Computed values

[r2SCAN+rVV10] polar orthorhombic (Pca21) ZrO2 with Sr on 6.25% of the cation sites and compensating vacancies on 3.12% of the O sites, with the dopants filling adjacent cation planes in turn, normal to the polar phase's c axis, stress-free, Zr30Sr2O62 cell, single domain, axis 1 the long one and 3 along the polarization as counted from fluorite (remark: not checked against measurements): e31 = -0.78 C/m², e32 = -2.58 C/m², e15 = -0.10 C/m², e24 = 0.65 C/m²
[r2SCAN-D4//PBE0-D3(BJ)] gas-phase reaction NbI2 → NbI + I (remark: not checked against measurements): bond-breaking enthalpy at 298 K = 336.8 kJ mol⁻¹
[LAK on r2SCAN geometries] amorphous mixed oxide of indium, gallium and zinc in the atomic proportions 1:1:2, O atom (bonded to 1 In, 2 Ga and 1 Zn; 3.14 Å from the defect) at an O vacancy holding one H (charge -1; as H on metal; the missing O was bonded to 1 In and 2 Zn; nearest metals Zn at 1.6 Å, Zn at 1.9 Å, In at 2.0 Å, Zn at 3.0 Å and Zn at 3.1 Å) (remark: such values missed their lab check; a learned potential made the glass; it may ionize in a larger cell; metals trap two of the electrons, and in HSE06 such forms are almost never as stable as charge +1): ¹⁷O quadrupolar coupling constant C_Q = 3.12 MHz
[PBEsol] zinc blende gallium antimonide (F4̄3m), Ge_Sb, net charge -1 e: Ge–Ga distance to the 4 nearest Ga neighbors = 2.46 Å
[rev-vdW-DF2//r2SCAN+rVV10] RuAl(110) at a terrace Br density of 4.0 per nm², etch step *AlBr + *Br → AlBr2(g) (the Al is an adatom, and takes Br from the terrace), surface unit cell of 1.00 nm² (remark: not checked against measurements; its electronic state is in doubt; other bonds change too; r2SCAN+rVV10's magnetism here may be an artefact; the saddle may be that of another motion): activation energy E_a = 0.91 eV, reverse activation energy from the adsorbed products = 0.89 eV
[r2SCAN] amorphous mixed oxide of indium, gallium and zinc in the atomic proportions 3:1:2, O atom (bonded to 1 In, 1 Ga and 1 Zn; 3.05 Å from the defect) at an O vacancy (charge 0; the missing O was bonded to 1 In and 3 Zn; nearest metals In at 1.7 Å, Zn at 2.0 Å, Zn at 2.3 Å, Zn at 2.5 Å and Zn at 3.4 Å) (remark: not checked against measurements; a learned potential made the glass; it may ionize in a larger cell; with the core hole its sign may differ): initial-state oxygen 1s core-electron binding energy minus its mean value in the film without defects = 0.18 eV, O 1s binding energy shift in the initial-state approximation, relative to the same atom without the defect = 0.26 eV
[r2SCAN on r2SCAN+rVV10 geometries] surface-hydroxylated m-ZrO₂(1̄11) (4.5 OH_br/nm²), surface O atom (bonded to 3 Zr, and to Zr of the adsorbate; 0.9 Å below the adsorbate-free surface's top heavy atom) beside the adsorbed product of the step O-H* + Zr(NEtMe)4 → O-Zr(NEtMe)3* + HNEtMe, surface concentration Γ = 0.75 nm⁻² (remark: the product may have lower forms): ground-state partial charge on O from Bader analysis = -1.37 e, Bader atomic charge q(O) in the core-hole final state, hole charge counted = -0.85 e
[HISS] interstitial oxygen in amorphous Ga₂O₃, Fermi level at the CBM, chemical potential set by ½O₂, site forming a peroxide-type O–O dimer in the 0 charge state, with Ga neighbors at 1.86 and 2.16 Å from one atom and 1.90 and 2.16 Å from the other (remark: a learned potential made the glass; not checked against measurements, and a related check on crystals missed; a single hole may be bound too weakly; one site in one model): defect formation energy E^f[X^q] for q = -1 = -0.21 eV
[CCSD(T)//ωB97X-D3(BJ)] electron-impact cracking of TeO(OH)₂ gas to Te(OH)₂⁺ + O + 2e⁻ (remark: not checked against measurements): thermochemical threshold E_th(0 K) = 12.60 eV
[HSE06-D3(BJ)//r2SCAN+rVV10] amorphous Si3N4 with 4.3 NH2 and 4.3 NH per nm², reaction [CHO2]* + MoCl5 → Cl* + [CHO2]MoCl4 at a full inhibitor layer of HCOOH (bound by HCOOH + NH2* → CHO2* + NH3; 4.3 per nm²), less one molecule per cell,, 1.16 nm² cell (remark: not checked against measurements; an unconfirmed saddle; its edge-sharing tetrahedra may be unusually reactive; one patch of a glass that a learned potential made; the slab has a lower form): apparent activation energy relative to the separated reactants = 0.46 eV, activation energy from the adsorbed state = 1.81 eV
[r2SCAN] amorphous In-Ga-Zn oxide (In:Ga:Zn = 5:1:3), O atom (bonded to 2 In and 2 Zn; 3.21 Å from the defect) (the higher in shift of 2 such) at an O vacancy holding one H (charge +1; as H on metal; the missing O was bonded to 3 In and 1 Zn; nearest metals Zn at 1.8 Å, In at 2.2 Å, In at 2.3 Å, In at 2.5 Å and In at 3.6 Å) (remark: not checked against measurements; a learned potential made the glass; without the cell's charged background, about 0.2 eV higher per unit of positive charge; with the core hole its sign may differ): initial-state oxygen 1s core-electron binding energy minus its mean value in the film without defects = 0.23 eV, O 1s binding energy shift in the initial-state approximation, relative to the same atom without the defect = 0.04 eV
[rev-vdW-DF2] (101)-oriented alpha-cristobalite SiO₂ with 4.9 Q3 Si-OH surface sites per nm², band of the torsion of OH bonded to Si (one mode per cell) at the reacting site before the step O-HfCl3* + H2S → O-HfCl2(SH)* + HCl (earlier: HfCl4 binds at O-H and loses Cl as HCl), 1.6 nm² supercell (remark: not checked against measurements): per-cell infrared absorption intensity for light polarized normal to the surface = 3.0 km/mol
[r2SCAN+rVV10] Zr(NEtMe)4 adsorbed on bare Mo(110), coverage 0.65 × 10¹⁴ cm⁻², molecular state (remark: this method missed its lab check): E_slab+ads − E_slab − E_ads,free = -3.88 eV
[DD-PBE0] interstitial N₂ molecule in amorphous In-Ga-Zn oxide (In:Ga:Zn = 10:1:1), site adjoining a void, optimized at q = 0 to molecular N₂, one N with no M–N bond, the other with a 2.32 Å bond to Zn, ε_F at the CBM, chemical potential from N₂ gas (remark: a learned potential made the glass; not checked against measurements; without dispersion; one site in one model): defect formation energy E^f[X^q] for q = 0 = 1.99 eV
[harmonic transition-state theory on RPBE//rev-vdW-DF2] reaction Zr(N(CH3)2)2(Cp)* → Zr(N(CH3)2)2* + (Cp)* on Si-terminated ZrSi2(021) (axes c < a < b) (remark: the saddle has no imaginary mode on a rigid slab; the barrier may be far too high, as the path may not begin at the reactant's lowest pose; DFT didn't follow the whole path): log10 of the forward rate constant in s⁻¹ at 200 °C = -2.1, log10 of the forward rate constant in s⁻¹ at 300 °C = 0.7, log10 of the forward rate constant in s⁻¹ at 400 °C = 2.7, base-10 logarithm of the per-site reverse rate constant in s⁻¹ at 300 °C and unit coverages = 0.7
[rev-vdW-DF2//PBE0-D3(BJ)] gas-phase reaction Al(EtCp)I2 → AlI2 + EtCp (remark: not checked against measurements): enthalpy of reaction at 298 K = 285.5 kJ mol⁻¹
[r2SCAN] amorphous In-Ga-Zn oxide (In:Ga:Zn = 1:3:6), Zn atom (with a share of the trapped electrons; neighbours O at 1.95, 2.02 and 2.27 Å; nearest metal In at 2.60 Å; 3.53 Å from the defect) at interstitial H (charge -1; as a hydroxyl; nearest metals Zn at 2.4 Å, Zn at 2.5 Å, Zn at 2.6 Å, Ga at 2.6 Å and Zn at 3.0 Å) (remark: a learned potential made the glass; metals trap two of the electrons, and in HSE06 such forms are almost never as stable as charge +1; includes a lasting rearrangement of the glass): Δn_s in the atomic sphere relative to the same atom without the defect = 0.07
[ωB97M-V//ωB97X-D3(BJ)] gas-phase dissociation Cu(hfac)(vtms) → Cu(hfac) + SiMe3(vinyl), hfac: hexafluoroacetylacetonato, vtms: vinyltrimethylsilane (remark: not checked against measurements): bond dissociation energy (BDE) at 0 K = 1.76 eV
[HSE06 on r2SCAN+rVV10 geometries] Hf_Al substitutional defect at the 180° DW on (112̄0) in wz-AlN, armchair IDB, charge state q = +1, defect coverage of 1 per 107 Å² of domain wall (remark: not checked against measurements; uncorrected for its images' field, which can attract the wall): defect-to-DW binding energy (positive means attraction) = 0.028 eV, abs(E_domain 1 − E_domain 2) of the defect = 0.000 eV
[r2SCAN-D4/SMD//B3LYP-D4] acid hydrolysis of the Si–O bond in the low-k organosilicate cluster model Si(CH₃)₂(OH)-OSi(OH)₃ by aqueous H₃O⁺, 3 added explicit waters, c(etchant) = 1 mol/L, along the associative path (remark: this method missed its lab check; the change with temperature is unreliable; probably too high, as the hydronium must stay beside the bond): log10 of the pseudo-first-order Eyring rate constant per bond in s⁻¹ at 80 °C and 1 mol/L etchant = -3.6, log10 of the pseudo-first-order Eyring rate constant per bond in s⁻¹ at 160 °C and 1 mol/L etchant = -2.4
[HSE06] H interstitial near the amorphous Al₂O₃/amorphous InGaZnO₄ interface, on the a-InGaZnO₄ side, 4.7 Å from interface 1, bonds: 1 O at charge +1, 1 In and 1 Zn at charge -1 (remark: one site in one model; its depth differs with its charge): M_tot (spin) for charge state -1 = 0.00 μB, minimum bond length at the H atom (H–Zn bond), charge state -1 = 1.813 Å, IAO charge on the hydrogen atom (q = -1) = -0.35 e
[a collision-limit estimate on CCSD(T)//PBE0-D3(BJ) with Lindemann falloff] gas-phase reaction ZrF4 → ZrF3 + F (remark: not checked against measurements): lg(k_upper / s⁻¹) at 300 °C, 100 Pa of N₂ = -41.8
[DD-PBE0 on HSE06 geometries] 4H-SiC (P63mc), Co on Si's site, 4H polytype, charge 0, spin 1/2, on the hexagonal site of Si, about Cs symmetry, nucleus: Co with 4 C at 1.92 to 1.96 Å, part of the defect and with the most spin (remark: transition-metal guests' couplings missed their lab check; may be spin-contaminated; the orbital term is left out, and may be large): one-third of the trace of the ⁵⁹Co hyperfine tensor = -73.4 MHz, axial hyperfine interaction constant b for Co-59 (A∥ = a + 2b) = 123 MHz
[r2SCAN on r2SCAN+rVV10 geometries] adsorbate-free Ir(111), surface Ir atom (bonded to 9 Ir, and to N of the adsorbate; 0.1 Å above the adsorbate-free surface's top heavy atom; one of 2 alike) beside the adsorbed product of the step N2H4 → NH2* + NH2* (N2H4 dissociates at its N-N bond), surface concentration Γ = 0.98 nm⁻² (remark: the product may have lower forms): ground-state partial charge on Ir from Bader analysis = 0.13 e, Bader atomic charge q(Ir) in the core-hole final state, hole charge counted = -0.03 e